Compound & Symmetry & Case & experiment & Method & Remark & Result \\
\hline
β-silicon nitride & - & uniaxially strained by -3% along [1-100], zero transverse strain & Si3N4 (amorphous): electron mass 0.5 m_e (film, approximate value) & DFT-r2SCAN & - & average electron effective mass 0.49 m₀ \\
low quartz (silicon dioxide) & - & (0001) plane strained biaxially by -3% & - & DFT-PBE & - & out-of-plane strain ε_⊥ for the (0001) orientation 0.622 % \\
TlPbI3 (thallium lead iodide) & #221 & - & - & PET-OMat-S (machine-learned potential) & - & arithmetic mean of the Voigt and Reuss shear moduli 5.06 GPa; E_VRH 13.69 GPa; elastic constant C11 37.90 GPa; elastic constant C12 4.06 GPa; elastic constant C44 1.55 GPa; Poisson's ratio from the Hill-averaged bulk and shear moduli 0.351 \\
AgCuAs2Se2 & #31 & - & - & PET-OMat-S (machine-learned potential) & - & cell volume per atom 24.1 Å^3/atom \\
ordered Ge0.5Si0.5O2 & #82 & - & - & DFT-r2SCAN & doubtful & harmonic average of the effective mass of holes over crystal directions 5.644 m₀ \\
Cs2TlBiF6 & Fm-3m & - & - & DFT (LDA) & - & harmonic average of the effective mass of holes over crystal directions 0.316 m₀ \\
TaCrN2 & #44 & - & - & DFT-r2SCAN & - & formation enthalpy -0.88 eV per atom \\
AlCl3 (aluminium chloride) & - & 2D form, +1% in-plane biaxial strain & - & PET-MAD-S 1.6+D3(BJ) (machine-learned potential) & without LO-TO splitting & top zone-centre optical mode 484 cm^-1 \\